Calculated properties

When monoclinic C$_2$H$_6$O$_2$N$_4$ in P2$_1$/c is calculated with r2SCAN+rVV10, the hole mass (along b) is 1.8 m_e, the hole mass (at 12° from c) is 4.9 m_e and the hole mass (at 12° from the normal to the bc plane) is 9.3 m_e.
When monoclinic Co$_5$Ir in C2/m is calculated with DFT (r2SCAN), the states at Fermi level with spin-orbit coupling is 0.86 per eV per atom and the cohesive energy with spin-orbit coupling is 4.91 eV/atom.
When monoclinic C$_{18}$H$_{15}$NO$_5$ in Cc is calculated with r2SCAN+rVV10, the volume is 9.7 Å³ per atom.
When Ag2Hg7P8Br6 in C2/m is calculated with DFT (r2SCAN), the bulk over shear modulus is 3.11, the longitudinal sound speed is 3.29 km/s, the transverse sound speed is 1.56 km/s, the mean sound speed is 1.76 km/s, the Debye temperature is 179 K and the minimum lattice thermal conductivity is 0.42 W/(m K).
We ran DFT (r2SCAN) on monoclinic NdMo$_2$SbO$_9$ in C2/c and found that its elastic constant (C44) is 31.5 GPa, its elastic constant (C55) is 23.7 GPa, its elastic constant (C66) is 24.7 GPa, its elastic constant (C15) is -4.7 GPa, its elastic constant (C25) is -0.1 GPa and its elastic constant (C35) is -2.9 GPa.
When triclinic C$_{30}$H$_{24}$N$_{10}$O$_2$ in P$\bar{1}$ is calculated with r2SCAN+rVV10, the electrons per atom (filled shells, C 2p) is 2.6, the band centre from the valence band top (filled shells, C 2p) is -5.64 eV, the electrons per atom (filled shells, H 1s) is 0.6, the band centre from the valence band top (filled shells, H 1s) is -6.82 eV, the electrons per atom (filled shells, O 2p) is 4.7 and the band centre from the valence band top (filled shells, O 2p) is -5.05 eV.
We ran DFT (r2SCAN) on orthorhombic NiCu$_5$Zn$_6$ in Cmmm and found that its colour CIELAB (L*) is 87, its colour CIELAB (a*) is -7, its colour CIELAB (b*) is 29 and its colour CIELAB (C*) is 30.
When tetragonal WPd$_9$Zn$_2$ in P4/mmm is calculated with DFT (r2SCAN), the bulk modulus is 184 GPa.